Simulation summary

Calculations on Tl7Mn2F11 (space group Amm2) with r²SCAN+U yield a magnetic moment of 0.0 Bohr magnetons per atom.

With r²SCAN+U, we obtain for orthorhombic Li3Co2SbO6 a magnetic moment of 0.0 Bohr magnetons per atom.

With HSEsol, we obtain for Cs2ZnBrCl3 (space group P212121) a magnetic moment of 0.0 Bohr magnetons per atom.

Calculations on BeInAlTe4 (space group #82) with HSEsol yield a magnetic moment of 0.0 Bohr magnetons per atom.

Calculations on Cs3LaCl6 (space group R3) with r²SCAN0 yield a magnetic moment of 0.0 Bohr magnetons per atom.

Calculations on CuMnF4 (space group C2/m) with r2SCAN yield a magnetic moment of 0.7 Bohr magnetons per atom.

Calculations on CoICl (space group I212121) with r2SCAN yield a magnetic moment of 0.0 Bohr magnetons per atom.

With r²SCAN+U+rVV10, we obtain for MnWBr5 (space group #20) a magnetic moment of 0.0 Bohr magnetons per atom.

With r2SCAN, we obtain for Zn2Ru(CN)6 (space group #162) a magnetic moment of 0.0 Bohr magnetons per atom.

Calculations on PaO2Br (space group Cmcm) with r²SCAN+rVV10 yield a magnetic moment of 0.0 Bohr magnetons per atom.

With r²SCAN+U, we obtain for Fe5Te2O12 (space group #2) a magnetic moment of 0.1 Bohr magnetons per atom.

With r²SCAN+rVV10, we obtain for CsAg2I3 (space group #115) a magnetic moment of 0.0 Bohr magnetons per atom.

With r²SCAN+rVV10, we obtain for KVCl6 (space group F-43m) a magnetic moment of 0.0 Bohr magnetons per atom.

Calculations on KMo3S3 (space group #176) with HSEsol yield a magnetic moment of 0.0 Bohr magnetons per atom.

Calculations on VO2 (space group #31) with PBE yield a magnetic moment of 0.0 Bohr magnetons per atom.

Calculations on CuFeO(PO4) (space group C2/c) with r²SCAN+U yield a magnetic moment of 0.0 Bohr magnetons per atom.

With r2SCAN, we obtain for Cu2ZnAl2Se5 (space group #21) a magnetic moment of 0.0 Bohr magnetons per atom.

Calculations on Cs2BaS2 (space group #166) with r²SCAN+rVV10 yield a magnetic moment of 0.0 Bohr magnetons per atom.

With r²SCAN+rVV10, we obtain for BaIn2SiS6 (space group #1) a magnetic moment of 0.0 Bohr magnetons per atom.

With PBE, we obtain for TbOs2SiB (space group I4mm) (remark: 4f moments left out) a magnetic moment of 0.0 Bohr magnetons per atom.

With PBEsol, we obtain for Sc2TiCo2 (space group #139) (remark: the magnetic order is undecided) a magnetic moment of 0.0 Bohr magnetons per atom.

With r²SCAN+rVV10, we obtain for SrLaTcN4 (space group #4) a magnetic moment of 0.0 Bohr magnetons per atom.

With r2SCAN, we obtain for GdWRu2 (space group #225) a magnetic moment of 1.6 Bohr magnetons per atom.

Calculations on CsBaAsP6 (space group P21/m) with PBEsol yield a magnetic moment of 0.0 Bohr magnetons per atom.

Calculations on CdPdCl6 (space group #146) with r²SCAN+rVV10 yield a magnetic moment of 0.0 Bohr magnetons per atom.

With r2SCAN, we obtain for V4FeP (space group #97) a magnetic moment of 0.0 Bohr magnetons per atom.

Calculations on TiFe5Al2 (space group #141) with r2SCAN yield a magnetic moment of 1.3 Bohr magnetons per atom.

With r2SCAN, we obtain for NaAgF4 (space group #12) a magnetic moment of 0.0 Bohr magnetons per atom.

Calculations on NbN (space group P-62m) with r2SCAN yield a magnetic moment of 0.0 Bohr magnetons per atom.

With r²SCAN+U, we obtain for Na2W2O7 (space group #5) a magnetic moment of 0.0 Bohr magnetons per atom.

Calculations on LiAlO2 (space group #122) with HSE06 yield a magnetic moment of 0.0 Bohr magnetons per atom.

Calculations on LuBiSe3 (space group #62) with r²SCAN+rVV10 yield a magnetic moment of 0.0 Bohr magnetons per atom.